First-principles data

crystal	system	functional	ECN(Fe)	average bond length of Fe [Å]	ECN(Zr)	average bond length of Zr [Å]	ECN(O)	average bond length of O [Å]
Fe:ZrO2 in the antipolar Pbca phase, 6.25 cation% Fe, with compensating V_O on 1.56% of O sites	0 GPa, Zr30Fe2O63 quasirandom supercell, single configuration	r²SCAN+rVV10	5.7	2.064	6.8	2.145	3.4	2.138